HSE06 hybrid DFT predicts that Pt5PdZn4 (P4/mmm) has a computed band gap of 0.0 eV.
HSE06 hybrid DFT gives a (110)-cut slab of TiAg2Al (t ≈ 8 Å, outermost Ti atoms replaced with Ta) a computed band gap of 0.0 eV.
HSE12s gives a (11-20)-oriented surface of IrRh2Pt (R-3m) (5.4 Å slab) a computed band gap of 0.0 eV.
r2SCAN meta-GGA predicts that Ag4Zn2TiGeSe8 (C2) has a computed band gap of 1.1 eV.